Calculated properties

Rh(100) slab with a SiCl adsorbate layer, 1.16 nm² cell by optB88-vdW//rev-vdW-DF2 => mean formation energy per adsorbate (0.9 per nm², against SiH4(g), HCl(g) and H2(g)) -3.47 eV, mean formation energy per adsorbate (6.9 per nm², against SiH4(g), HCl(g) and H2(g)) -3.63 eV, mean formation energy per adsorbate (7.7 per nm², against SiH4(g), HCl(g) and H2(g)) -3.46 eV, mean formation energy per adsorbate (8.6 per nm², against SiH4(g), HCl(g) and H2(g)) -3.31 eV, mean formation energy per adsorbate (10.3 per nm², against SiH4(g), HCl(g) and H2(g)) -2.99 eV
HF-induced Si–Si bond scission in the silicon model cluster SiH2(SiH3)–SiH3 in the aqueous phase, 4 further explicit waters, etchant at 1 mol/L, direct path with no adduct by DLPNO-CCSD(T)/CBS//B3LYP-D4 plus ωB97M-V/SMD solvation (remark: this method missed its lab check; the change with temperature is unreliable) => log10 of the Eyring rate per bond in s⁻¹ (80 °C, 1 mol/L of etchant) -6.5
rutile GeO2 (P42/mnm), Fe on Ge's site, net spin 4 μB at charge 0 and 5 μB at charge -1, in a metastable form at charge 0 by HISS (remark: such values missed their lab check) => relaxation energy (charge 0, from the geometry of charge -1) 1.03 eV, Huang Rhys factor (charge 0, from the geometry of charge -1) 15, effective phonon energy (charge 0, along the 0/-1 configuration coordinate) 62 meV, relaxation energy (charge -1, from the geometry of charge 0) 1.24 eV, Huang Rhys factor (charge -1, from the geometry of charge 0) 17, effective phonon energy (charge -1, along the 0/-1 configuration coordinate) 66 meV
first-order saddle point for RuOF4 + (CH3)2NNH2 -> RuO(CH3N(CH3)NH)F3 + HF in the gas phase (protolysis step), singlet path by ωB97X-D3(BJ) => magnitude of the imaginary frequency 773 cm-1, total Hirshfeld charge on the first reactant's atoms -0.37 e